DFT results

With rev-vdW-DF2, we obtain for SrMgH4 (space group No. 36) a heat of formation of -0.46 eV/atom.
Calculations on BaPd(BO3)2 (space group No. 148) with r2SCAN+rVV10 yield a net magnetization of 0.00 μB per atom.
With DFT (PBE), we obtain for the (111) surface of SmRh (space group Pm-3m) an E_vac − E_F of 3.18 eV.
With DFT (PBE), we obtain for Y2Tc (space group No. 140) an average volume per atom of 24.9 Å3/atom.
Calculations on Hg3UCl12 (space group No. 162) with HSE06+D3 yield a net magnetization of 0.00 μB per atom.
Calculations on the (0001) surface of CsCu4As2 (space group No. 194) (alternative termination) with r2SCAN+rVV10 yield an E_surf of 0.83 J/m².
Calculations on Pa3Bi (space group No. 139) with r2SCAN+rVV10 yield a heat of formation of -0.08 eV/atom.
Calculations on Ag2SbTeO7 (space group No. 74) with DFT (r2SCAN) yield an average volume per atom of 12.5 Å3/atom.
Calculations on PbP2O7 (space group No. 4) with hybrid DFT (HSE06) yield a computed minimum direct band gap of 3.79 eV.
Calculations on NV⁻ in 3C-SiC (cap: Ge+Ge, back: C) at strain ε = (−2, −2, +0.5)% with r2SCAN with broken-symmetry determinants yield an energy of the singlet state above the triplet of 0.12 eV.
With r2SCAN+rVV10, against HSE06's band edges, we obtain for Ca_Ho in spinel Ho2MgSe4 (remark: 4f levels left out) a depth ΔE of the deepest defect level from the closer of E_c and E_v of 0.28 eV and a dopant acceptor level above the VBM of 0.28 eV.
With DFT (r2SCAN), we obtain for W2AlB2 (space group No. 127) a crystallographic density D_x of 12.77 g/cm^3, a decomposition energy ΔE_d (compound minus competing phases) of 2 meV/atom, a cohesive energy per atom of 6.72 eV/atom and a DOS at the Fermi level of 0.35 per eV per atom.
With VASP (PBE-TS), we obtain for SnHBr2(CH3) as modeled an E_lattice of 69.0 kJ/mol and a molar volume (V_M) of 94.4 cm³/mol.
Calculations on HgZn2F6 (space group Pbcn) with r2SCAN+rVV10 yield an average volume per atom of 12.3 Å3/atom.
Calculations on Ge, doped with 10^20.3 cm⁻³ Ga, grown at 900 °C with HSE (25% exact exchange in Si, 33% in Ge) defect energies with mass action yield a log₁₀(p/cm⁻³) of 20.30 and a log10 of the solubility limit in cm⁻³ of 20.72.
With VASP (PBEsol with hybrid band edges), we obtain for MoS2 with 10% WS2, doped with 10^20.6 cm⁻³ Ta, grown at 1100 °C with anion share 0.7 and 10^−2 bar of hydrogen, annealed at 500 °C (remark: hydrogen from H2 or its compound with the anion, whichever gives it the lower chemical potential) a log₁₀(p/cm⁻³) of 20.60, a log10 of the solubility limit in cm⁻³ of 20.59 and a supersaturation Δμ of 0.00535 eV.
Calculations on Al2CO (space group No. 26) with r2SCAN+rVV10 yield a net magnetization of 0.00 μB per atom.
With DFT (PBE), we obtain for the (01-15) surface of K4Au7Ge2 (space group No. 166) an E_vac − E_F of 3.07 eV.
With DFT (r2SCAN), we obtain for ThBi (space group Pm-3m) a heat of formation of -0.66 eV/atom.
With DFT (r2SCAN), we obtain for ThVB4 (space group No. 65) a heat of formation of -0.71 eV/atom.
Calculations on the (001) surface of Tl5Se2Br (space group I4/mcm) with band alignment in G0W0 (on r2SCAN's bands) yield a G0W0 ionization potential of 4.75 eV and an electron affinity χ of the lowest-energy surface from G_0W_0 of 3.90 eV.
With PET-MAD, on structures that it relaxed and DFT didn't, we obtain for the (101) surface of LaIrGa (space group No. 62) (remark: on (101), nearest to Ir) a N2 dissociation barrier starting from the gas-phase molecule, with energies and relaxed structures from a machine-learned interatomic potential of 0.37 eV, an activation energy for N2* dissociation (ML potential energies and geometries) of 1.09 eV, a MLIP transition-state energy for N2 dissociation on MLIP-relaxed structures of 0.37 eV and a dissociative adsorption energy of N2 with fragments on neighboring sites, relaxed and evaluated with a machine-learned potential of -0.15 eV.
With r2SCAN energies of spin-polarised determinants, we obtain for the NV⁻ center in diamond with three Si atoms at cap sites an energy of the singlet state above the triplet of 0.25 eV.
Calculations on SiEt3(SMe), 300 °C with our DFT code (PBE-D3) yield an E_saddle (oxide) of 0.96 eV, a surface reaction energy on oxide of -0.59 eV and a log₁₀(selectivity for oxide) of -0.83.